Simulation summary

Task: estimate the r2SCAN meta-GGA result for InHg2AgS4 in I-42m.
Answer: net moment 0.00 μB per atom

Q: What does r2SCAN+rVV10 give for Tm5S7 in C2/m?
A: The density is 6.36 g/cm³, the energy above competing phases is 9 meV/atom and the states at Fermi level is 0.22 per eV per atom.

Task: estimate the HSE06 hybrid DFT result for ZnCu2BSe3Br in Pmn2_1.
Answer: calculated least direct gap 1.84 eV, density 5.19 g/cm³ and energy above competing phases 59 meV/atom

Task: estimate the r2SCAN+rVV10 result for the (11-23) surface of TiSnCl6 in R3.
Answer: surface energy 0.23 J/m²